formula & case & method & remark & result \\
\hline
reaction Ni(tmeda)* → Ni* + tmeda* on Ni/Si-terminated NiSi(111) & tmeda: tetramethylethylenediamine & RPBE//rev-vdW-DF2 & this method puts whole depositions too far uphill & reaction energy relative to isolated adsorbed species, without coadsorbate interactions 0.50 eV \\
bare (110) face of tungsten & methanethiol adsorbed, supercell area 1.13 nm², p$_{gas}$ = 10 Pa & transition-state theory on r²SCAN+rVV10 & - & log10 θ$_{eq}$ of the intact molecule at 250 °C, neglecting reactions 0.0 \\